Computed values

Calculations on a neutral V_Te center (site 2 of 5) in monoclinic ordered ZnSe0.125Te0.875 (Cm) (supercell of 32 atoms) with r²SCAN yield an average outward relaxation of the first-neighbor shell around the defect of -0.109 Å and a largest displacement of a host atom of 1.317 Å.
Calculations on a neutral V_Ga center (site 2 of 3) in rhombohedral ordered Ga0.75Al0.25N (R3m) (supercell of 32 atoms) with HSE yield an average outward relaxation of the first-neighbor shell around the defect of 0.197 Å and a largest displacement of a host atom of 0.258 Å.
Calculations on a neutral S-on-Au antisite in K2AuAsS4 (P21/m) (32-atom cell) with r²SCAN yield an average outward relaxation of the first-neighbor shell around the defect of 0.014 Å and a largest displacement of a host atom of 0.295 Å.
Calculations on a neutral P_In center in monoclinic InGa2P3 (P2) (supercell of 24 atoms) with r²SCAN yield an average outward relaxation of the first-neighbor shell around the defect of -0.108 Å and a largest displacement of a host atom of 0.220 Å.
With r²SCAN, we obtain for a neutral V_Si center (site 8 of 8) in orthorhombic GeSi11 (Fmm2) (supercell of 36 atoms) an average outward relaxation of the first-neighbor shell around the defect of -0.153 Å and a largest displacement of a host atom of 0.315 Å.
Calculations on a neutral V_Nb center in orthorhombic Hf2ZrNbN4 (Pmm2) (supercell of 32 atoms) with r²SCAN yield an average outward relaxation of the first-neighbor shell around the defect of 0.011 Å and a largest displacement of a host atom of 0.084 Å.
Calculations on a neutral V_Fe center in trigonal FeNiAs (P31m) (supercell of 27 atoms) with r²SCAN (remark: not the ground state) yield an average outward relaxation of the first-neighbor shell around the defect of -0.029 Å and a largest displacement of a host atom of 0.334 Å.
Calculations on a neutral Ni-on-Si antisite in Ni6BSi2 (P31m) (27-atom cell) with r²SCAN yield an average outward relaxation of the first-neighbor shell around the defect of 0.077 Å and a largest displacement of a host atom of 0.337 Å.
Calculations on a neutral V_Zr center (12-fold site) in orthorhombic Zr3Co4Ge2Si2 (Immm) (supercell of 33 atoms) with r²SCAN yield an average outward relaxation of the first-neighbor shell around the defect of -0.042 Å and a largest displacement of a host atom of 0.160 Å.
Calculations on a neutral As vacancy (site 1 of 3) in In5GaAs3Sb3 (Cm) (36-atom cell) with GGA-PBEsol yield an average outward relaxation of the first-neighbor shell around the defect of -0.311 Å and a largest displacement of a host atom of 0.938 Å.
With r²SCAN, we obtain for a neutral Vac_V center (14-fold site) in tetragonal V5B2P (I4/mcm) (supercell of 32 atoms) an average outward relaxation of the first-neighbor shell around the defect of -0.020 Å and a largest displacement of a host atom of 0.073 Å.
With r²SCAN, we obtain for a neutral V_Hf center in tetragonal HfNbRh6 (P4/mmm) (supercell of 32 atoms) an average outward relaxation of the first-neighbor shell around the defect of -0.047 Å and a largest displacement of a host atom of 0.065 Å.
Calculations on a neutral V vacancy in TiVInC (P-3m1) (32-atom cell) with r²SCAN yield an average outward relaxation of the first-neighbor shell around the defect of 0.049 Å and a largest displacement of a host atom of 0.107 Å.
With r²SCAN, we obtain for a neutral Pt_Cu center in tetragonal Pt2CuAl (I4/mmm) (supercell of 32 atoms) an average outward relaxation of the first-neighbor shell around the defect of 0.034 Å and a largest displacement of a host atom of 0.084 Å.
Calculations on a neutral Ga_Au center (site 2 of 4) in trigonal Au4Ga3Sn3 (P3m1) (supercell of 40 atoms) with r²SCAN yield an average outward relaxation of the first-neighbor shell around the defect of 0.009 Å and a largest displacement of a host atom of 0.196 Å.
With GGA-PBEsol, we obtain for a neutral V_Co center in monoclinic YCo4Ni8 (C2/m) (supercell of 26 atoms) an average outward relaxation of the first-neighbor shell around the defect of -0.035 Å and a largest displacement of a host atom of 0.136 Å.
With r²SCAN, we obtain for a neutral Hg_Se center (site 4 of 5) in monoclinic ordered Hg0.6Zn0.4Se (Cm) (supercell of 30 atoms) an average outward relaxation of the first-neighbor shell around the defect of 0.152 Å and a largest displacement of a host atom of 1.459 Å.
Calculations on a neutral V_Cu center (next to 9 Cu and 3 Mo) in rhombohedral MoCu5 (R-3c) (supercell of 36 atoms) with r²SCAN yield an average outward relaxation of the first-neighbor shell around the defect of -0.026 Å and a largest displacement of a host atom of 0.164 Å.
With r²SCAN, we obtain for a neutral V_Ir center (site 2 of 2) in tetragonal Zr2MnIr2NiAl2 (P-4m2) (supercell of 32 atoms) an average outward relaxation of the first-neighbor shell around the defect of -0.115 Å and a largest displacement of a host atom of 0.240 Å.
With GGA-PBEsol, we obtain for a neutral V_Pd center in orthorhombic Fe3PtPd2 (Cmmm) (supercell of 36 atoms) an average outward relaxation of the first-neighbor shell around the defect of -0.047 Å and a largest displacement of a host atom of 0.061 Å.
With r²SCAN, we obtain for a neutral V_Cu center (site 3 of 3) in orthorhombic Ni2Cu5Al (Pbam) (supercell of 32 atoms) an average outward relaxation of the first-neighbor shell around the defect of -0.027 Å and a largest displacement of a host atom of 0.098 Å.
Calculations on a neutral Ag_Sb center in trigonal Au2AgInSb (P3m1) (supercell of 30 atoms) with r²SCAN yield an average outward relaxation of the first-neighbor shell around the defect of -0.009 Å and a largest displacement of a host atom of 0.149 Å.
With r²SCAN, we obtain for a neutral V_Ni center in hexagonal Y2Ni3Cu (P63/mmc) (supercell of 36 atoms) an average outward relaxation of the first-neighbor shell around the defect of 0.042 Å and a largest displacement of a host atom of 0.085 Å.
With r²SCAN, we obtain for a neutral Ti-on-Si antisite (site 1 of 2) in Ti2Nb8Ge3Si3 (P1) (32-atom cell) an average outward relaxation of the first-neighbor shell around the defect of 0.045 Å and a largest displacement of a host atom of 0.116 Å.